Q: What does r²SCAN give for a pair made of gallium on the antimony site and a tellurium-on-antimony substitution in zincblende GaSb (charge -1, atom: Ga with 4 Ga at 2.42 to 2.43 Å, part of the defect)?
A: The Bader charge of Ga (ground state) is 0.02 e and the change in the Bader charge of Ga (from the perfect crystal) is -0.29 e.

Q: What does r²SCAN give for a silver-on-gallium substitution in beta-Ga₂O₃ (C2/m) (charge -2, on the Ga site with 6 O at 1.94 to 2.07 Å, atom: Ga with 6 O at 1.87 to 2.10 Å, 3.1 Å from the defect)?
A: The Bader charge of Ga (ground state) is 2.00 e and the change in the Bader charge of Ga (from the perfect crystal) is 0.00 e.

Q: What does r²SCAN give for Be on Ga's site next to N on As's site in zinc-blende GaAs (F-43m) (charge -1)?
A: The Bader charge of Ga (mean over 3 atoms 2.5 Å from the defect's centre) is 0.87 e, the Bader charge of As (mean over 3 atoms 3.0 Å from the defect's centre) is -0.86 e, the Bader charge of As (mean over 6 atoms 4.0 Å from the defect's centre) is -0.68 e, the Bader charge of Ga (mean over 5 atoms 4.2 Å from the defect's centre) is 0.65 e and the Bader charge of As (mean over 2 atoms 4.7 Å from the defect's centre) is -0.68 e.

Q: What does r²SCAN give for vacancy-mediated gallium diffusion in cubic HfN (Fm3̄m) (on Hf's site, paired with a vacancy of Hf)?
A: The Bader charge of Ga (in the lowest state) is 1.63 e, the magnetic moment of Ga (in the lowest state) is 0 μB, the relaxation volume (in the lowest state) is -5.3 Å³ and the shortest Ga-N distance (in the lowest state) is 2.04 Å.